Computed values

magnesium silver phosphide MgAgP (F4̄3m), neutral P-on-Mg antisite (PMg), 24-atom cell by LAK -> calculated widest gap near the Fermi level 0.282 eV, calculated gap between filled and empty levels 0.000 eV
intermetallic Ta₅RhPt₄(101) surface (P4/mmm), 11.1 Å film by AM05 -> calculated band gap 0.00 eV
kagome V₃KSb₅, neutral missing vanadium atom (Va_V), 27-atom cell, from the pure elements by optB88-vdW (remark: doubtful: it includes the strain energy of another functional's geometry) -> formation energy 0.77 eV
intermetallic NbRu₃Ni₂Al₄(010) surface (Amm2), 8.4 Å film by GGA-PBEsol -> surface energy 2.26 J/m²
hafnium vanadium arsenide Hf₆VAs₂ (P6̄2m) by HSE06 -> calculated band gap 0.00 eV
intermetallic Pt₉ZnSn₂ (P4/mmm), neutral missing Pt atom (VPt) (site 3 of 4), 24-atom cell, from the pure elements by PET-MAD-S 1.6 (machine-learned potential) -> formation energy 0.88 eV
ordered Mg₀.₂Cd₀.₄Hg₀.₄S(100) surface (I4̄m2), 8.3 Å film by r²SCAN+D4 -> electron affinity 4.39 eV
Al₃Au₂IrZrHf₂ (Amm2) by TM -> density of states within about 0.2 eV of the Fermi level 0.540 states/eV per atom
rutile RuO₂(110) surface, 15.8 Å film by r²SCAN -> work function 5.47 eV; vs expt.: RuO2 (P42/mnm): work function 5.1 eV
Sr₄SbBr₅(010) surface (C2/m), 6.9 Å film by GGA-PBEsol -> calculated smallest direct gap 0.372 eV
ordered Mg₀.₅Zn₀.₅S(010) surface (Pmc2₁), 13.5 Å film by GGA-PBEsol -> calculated band gap 2.67 eV
radium cadmium phosphide RaCd₂P₂ (P3̄m1), (112̄0) face, 8.8 Å film by N12-SX -> calculated band gap 1.31 eV